[LAK on r2SCAN geometries] a-InGaZnO (In:Ga:Zn = 1:1:2), O atom (bonded to 1 Ga and 3 Zn at 1.85 to 2.34 Å), pristine, quenched model 7 (remark: such values missed their lab check; a learned potential made the glass): ¹⁷O C_Q = 2.99 MHz